First-principles data

Mn₃Ni₃Li₄O₁₂ [P-1, No. 2]
functional: r2SCAN+U
enthalpy of formation: -1.8 eV/atom

Cd₂Si₂BiP₃ [C2, No. 5]
functional: r2SCAN+rVV10
enthalpy of formation: -0.1 eV/atom

Bi₄As₃Se [Pm, No. 6]
functional: r2SCAN+rVV10
enthalpy of formation: -0.1 eV/atom

Cs3Ag2Hg7 [I4/mmm]
functional: r2SCAN+rVV10
enthalpy of formation: -0.1 eV/atom

ScVO₄ (scandium vanadate) [P-1, No. 2]
functional: r2SCAN+U
enthalpy of formation: -3.0 eV/atom

GaPd₂Ba [Pmmn, No. 59]
functional: r2SCAN+rVV10
enthalpy of formation: -0.7 eV/atom

Zr₂CN₄ [P-3m1, No. 164]
functional: r2SCAN+rVV10
enthalpy of formation: -1.3 eV/atom

TmFeO3 [Pnma]
functional: HSE06
enthalpy of formation: -2.8 eV/atom

CdZn2O3 [Cc]
functional: HSE06
enthalpy of formation: -1.3 eV/atom

Ni₅GeP [P4/mmm, No. 123]
functional: PBEsol
enthalpy of formation: -0.5 eV/atom

CaAg8Al7Te16 [I-4]
functional: HSEsol
enthalpy of formation: -0.5 eV/atom

Cu₈Ni₄Sr [I4/mmm, No. 139]
functional: r²SCAN
enthalpy of formation: 0.0 eV/atom